crystal  symmetry  functional  result
Er-Pt-Al compound ErPtAl  Pnma, No. 62  DFT (r2SCAN)  elastic constant (C44) 72.2 GPa; elastic constant (C55) 21.6 GPa; elastic constant (C66) 41.2 GPa
Y6Ge3SeS2  C2/m, No. 12  DFT (r2SCAN)  elastic constant (C46) -11.0 GPa
lanthanum manganese indium sulfide (LaMnInS3)  Pnma, No. 62  DFT (r2SCAN)  elastic constant (C44) 18.8 GPa; elastic constant (C55) 24.0 GPa; elastic constant (C66) 28.9 GPa
Fe(C3H6O)2(SCN)2  P-1, No. 2  r²SCAN+rVV10  elastic constant (C45) 1.4 GPa; elastic constant (C46) -0.4 GPa; elastic constant (C56) 0.4 GPa
Ti2Mn2RhIrSi2  P-4m2, No. 115  DFT (r2SCAN)  elastic constant (C11) 426 GPa; elastic constant (C12) 169 GPa; elastic constant (C13) 151 GPa; elastic constant (C33) 445 GPa; elastic constant (C44) 128 GPa; elastic constant (C66) 147 GPa
Tl2Cu3(SeO3)6  P-1, No. 2  DFT (r2SCAN)  elastic constant (C44) 11.9 GPa; elastic constant (C55) 20.3 GPa; elastic constant (C66) 31.7 GPa; elastic constant (C14) 0.9 GPa; elastic constant (C15) -1.4 GPa; elastic constant (C16) 8.4 GPa
sodium cobalt oxide (Na4CoO3)  Cc, No. 9  r²SCAN+U  elastic constant (C11) 75.3 GPa; elastic constant (C12) 42.1 GPa; elastic constant (C13) 35.3 GPa; elastic constant (C22) 96.6 GPa; elastic constant (C23) 33.6 GPa; elastic constant (C33) 76.1 GPa
yttrium indium nitride (Y2InN)  Cmcm, No. 63  DFT (r2SCAN)  elastic constant (C44) 70.2 GPa; elastic constant (C55) 72.9 GPa; elastic constant (C66) 49.3 GPa
manganese zirconium tantalum oxide (MnZr2TaO8)  C2/m, No. 12  r²SCAN+U  elastic constant (C11) 406 GPa; elastic constant (C12) 22.4 GPa; elastic constant (C13) 111 GPa; elastic constant (C22) 412 GPa; elastic constant (C23) 180 GPa; elastic constant (C33) 401 GPa
Hf2Ti4TaNb2  P-1  DFT (r2SCAN)  elastic constant (C11) 185 GPa; elastic constant (C12) 107 GPa; elastic constant (C13) 82.1 GPa; elastic constant (C22) 197 GPa; elastic constant (C23) 98.3 GPa; elastic constant (C33) 220 GPa
ScAgAuAl  F-43m  DFT (r2SCAN)  elastic constant (C11) 137 GPa; elastic constant (C12) 109 GPa; elastic constant (C44) 53.0 GPa
zirconium cobalt iridium antimonide (Zr2CoIrSb2)  Pm, No. 6  DFT (r2SCAN)  elastic constant (C11) 256 GPa; elastic constant (C12) 100 GPa; elastic constant (C13) 103 GPa; elastic constant (C22) 253 GPa; elastic constant (C23) 102 GPa; elastic constant (C33) 254 GPa
BiAlO4  Cmmm  DFT (r2SCAN)  elastic constant (C11) 484 GPa; elastic constant (C12) 10.0 GPa; elastic constant (C13) 78.3 GPa; elastic constant (C22) 350 GPa; elastic constant (C23) 183 GPa; elastic constant (C33) 389 GPa
lanthanum ruthenium gallium germanide (La2RuGa2Ge4)  I4/mmm, No. 139  DFT (r2SCAN)  elastic constant (C11) 155 GPa; elastic constant (C12) 56.5 GPa; elastic constant (C13) 64.7 GPa; elastic constant (C33) 169 GPa; elastic constant (C44) 46.8 GPa; elastic constant (C66) 35.4 GPa
Ag-Zn-Ga compound Ag2Zn6Ga3  P-1, No. 2  DFT (r2SCAN)  elastic constant (C44) 37.0 GPa; elastic constant (C55) 14.8 GPa; elastic constant (C66) 19.6 GPa; elastic constant (C14) -0.6 GPa; elastic constant (C15) 6.0 GPa; elastic constant (C16) 10.6 GPa
titanium vanadium oxide (TiV3O8)  P1, No. 1  r²SCAN+U  elastic constant (C24) -12.4 GPa; elastic constant (C25) 6.6 GPa; elastic constant (C26) 4.0 GPa; elastic constant (C34) 2.9 GPa; elastic constant (C35) 7.8 GPa; elastic constant (C36) 6.2 GPa